First-principles data

When wurtzite ZnO with Li on 4.17% of the cation sites and B on 4.17% of the cation sites (stress-free, one quasi-random Zn44Li2B2O48 cell, uniform polarization reversal through the layered hexagonal structure) is calculated with LDA (remark: the same calculation in r2SCAN+rVV10 missed its lab check; real films switch at far lower fields), the intrinsic Ec from the steepest slope of the path (forward) is 23.4 MV/cm and the intrinsic coercive field from max. dE/dP along the path, backward switching is 22.4 MV/cm.